Calculated properties

BeHfO₃ in R3̄c, #167 by PBE0 => calculated band gap 7.17 eV
NiO₄Te in I4₁md, #109 by a study of an altermagnet's splitting in HSE06 (with r2SCAN+U's k-mesh correction) (remark: from a coarse k-mesh) => mean altermagnetic splitting in HSE06 0.123 eV
F₁₂LuSb₃ in Cm, #8 by r²SCAN => energy of formation -2.90 eV per atom
GeKLuS₄ in P2₁, #4 by r²SCAN => calculated least direct gap 2.92 eV